First-principles data

[vdW-DF-cx] Zr2PtGe2 (#127), neutral platinum-on-germanium antisite, simulation box of 30 atoms (remark: doubtful: the average over energy may be far from the value at the Fermi level itself, and can even change the other way): electronic density of states near the Fermi level (within about 0.4 eV) = 0.481 states/eV per atom
[DFT (PBEsol)] Y2CS (#166): electronic density of states near the Fermi level (within about 0.4 eV) = 0.183 states/eV per atom
[DFT (PBEsol)] HfWSi (#62), gallium dopant on a silicon site, 1 out of 8: electronic density of states near the Fermi level (within about 0.4 eV) = 0.359 states/eV per atom
[DFT (PBEsol)] Pd3As (#1), neutral arsenic-on-palladium antisite (14-fold site), simulation box of 32 atoms: electronic density of states near the Fermi level (within about 0.4 eV) = 0.415 states/eV per atom
[r2SCAN meta-GGA] La2Ni3AlGe4 (#115), gallium dopant on a germanium site (site 1 of 3), x_Ga = 25%: electronic density of states near the Fermi level (within about 0.4 eV) = 0.443 states/eV per atom
[r2SCAN meta-GGA] V4N2PAs (#187), oxygen dopant on a nitrogen site, 1 out of 8: electronic density of states near the Fermi level (within about 0.4 eV) = 0.761 states/eV per atom
[vdW-DF3-opt1] Pt5Pd2Zn (Pbam): electronic density of states near the Fermi level (within about 0.4 eV) = 1.112 states/eV per atom
[r2SCAN meta-GGA] ScCoGa3 (Pm-3m): electronic density of states near the Fermi level (within about 0.4 eV) = 0.440 states/eV per atom